Simulation summary

| crystal | symmetry | functional | density of states within about 0.4 eV of the Fermi level [states/eV per atom] |
|---|---|---|---|
| ScPdAg | No. 107 | BEEF-vdW | 0.550 |